DFT results

Q: What does r²SCAN+rVV10 with HSE06 band edges give for LaOCl on WS2 (remark: this method failed a lab check: barrier for holes)?
A: The valence-band edge of the bottom layer above that of the top layer is 2.21 eV.

Task: estimate the r²SCAN+rVV10 with HSE06 band edges result for Ba2SnO4 (001) [I4/mmm] covered by PtAs2 (100) [Pa-3].
Answer: valence-band edge of the film above that of the substrate 3.54 eV and conduction-band edge of the film above that of the substrate -0.170 eV

Task: estimate the HSE06 with spin-orbit coupling where it matters, at 300 K result for SrGeSe2 (Pnma) (carriers: electrons).
Answer: conduction-band DOS effective mass from HSE06 0.83 m_e

Q: What does r²SCAN+rVV10 give for MoTe2 (0001) [P63/mmc] on a GaF3 (0001) [R-3c] substrate?
A: The work of separation is 0.126 J m-2, the shortest film–substrate distance is 3.05 Å and the interfacial dipole is -1.16 eV.